Calculated properties

Task: estimate the ωB97M-V//r2SCAN+rVV10 result for the reaction Ru(acac)2(CO)2 → Ru(acac)2(CO)* + CO (Ru(acac)2(CO)2 = bis(acetylacetonato)dicarbonylruthenium) at a full inhibitor layer of acetic acid (bound by AcOH + OH* → C2H3O2* + H2O; 3.4 per nm²) on amorphous SiO2 with 4.1×10¹⁴ OH/cm² (in-plane cell area 1.45 nm²) (remark: not checked against measurements; an unconfirmed saddle; crowded by its periodic images; one patch of a glass that a learned potential made; the slab has a lower form).
Answer: activation barrier (from the adsorbed state) 1.79 eV

Task: estimate the HSE06 on r2SCAN geometries result for an O atom (bonded to 1 In, 1 Ga and 1 Zn; 3.42 Å from the defect) at an O vacancy (charge +2; the missing O was bonded to 2 In and 1 Ga; nearest metals In at 2.2 Å, Ga at 2.3 Å, In at 2.4 Å, In at 3.3 Å and Ga at 3.6 Å) in amorphous InGaZnO4 with a low mass density of 5.53 g cm⁻³ (remark: such values missed their lab check; a learned potential made the glass).
Answer: quadrupole coupling C_Q of ¹⁷O 5.76 MHz

Q: What does r2SCAN give for La on the Hf site (La_Hf) in monoclinic HfO2 in P21/c (q = -1)?
A: The Bader charge of O (one atom 2.2 Å from the defect's centre) is -1.29 e, the Bader charge of O (mean over 2 atoms 2.3 Å from the defect's centre) is -1.31 e, the Bader charge of O (mean over 3 atoms 2.4 Å from the defect's centre, the lower in value of 2 sorts there) is -1.35 e, the Bader charge of O (one atom 2.4 Å from the defect's centre, the higher in value of 2 sorts there) is -1.29 e, the Bader charge of Hf (one atom 3.4 Å from the defect's centre) is 2.63 e and the Bader charge of Hf (mean over 5 atoms 3.5 Å from the defect's centre) is 2.64 e.

Q: What does transition-state theory on optB88-vdW//r2SCAN+rVV10 give for the reaction SiH3(NSi2H6) → SiH3* + NSi2H6* (opening one of the surface's Si-Si bonds) on H-terminated Si(100)-(2×1), one H per surface dimer atom (surface cell area 1.18 nm², p = 10 Pa) (remark: r2SCAN+rVV10 missed its lab check on sticking probabilities; with estimated vibrations)?
A: The log10 of the rate constant of the reaction from the adsorbed state in s⁻¹ (250 °C) is -6.7.

Task: estimate the optB88-vdW//r2SCAN+rVV10 result for HfI4 adsorbed on hydroxylated m-ZrO2(-111) with 4.5 × 10¹⁴ bridging OH/cm² (in-plane cell area 1.33 nm²) (remark: not checked against measurements; includes a rearrangement of the surface).
Answer: molecular adsorption energy (negative if bound) -2.96 eV

Task: estimate the transition-state theory on rev-vdW-DF2//r2SCAN+rVV10 result for dichlorobis(cyclopentadienyl)hafnium adsorbed on a full inhibitor layer of acetylacetone (enol) (bound by Hacac → C5H7O2* + ½ H2; 2.5 per nm²) on bare Ru(0001) (1.57 nm² cell) (remark: not checked against measurements; with estimated vibrations).
Answer: Arrhenius activation energy of molecular desorption (250 °C) 0.73 eV, log10 of the rate constant of molecular desorption in s⁻¹ (150 °C) 9.0, log10 of the rate constant of molecular desorption in s⁻¹ (250 °C) 10.7 and log10 of the rate constant of molecular desorption in s⁻¹ (350 °C) 11.8